crystal, symmetry, theory, remark, result
Co3Ba–Al2O3 interface, -, r2SCAN, a learned potential made the glass, vacuum work function of the electrode cleaved from the insulator 2.38 eV; unrelaxed interfacial separation energy per unit area 1.72 J/m^2
Al2SbAs (110) surface, "I-42d, tetragonal", r2SCAN+rVV10, -, surface energy γ 0.84 J/m^2
Au(111) coating on S-ended Ti2SC(0001) (211 MAX structure), -, r2SCAN+rVV10, -, interfacial work of separation 1.07 J/m^2; W_adh (upper limit 2 × metal surface energy) 1.07 J/m^2; θ_c 97.3 degrees; equilibrium interface separation d_eq 2.57 Å
monolayer BiOBr on TiS2, -, r2SCAN+rVV10, -, unrelaxed separation energy per unit area 0.220 J/m^2; interfacial separation d_int 3.32 Å; work function Φ of the contact 5.97 eV; vacuum level (VL) shift due to the added sheet -0.116 eV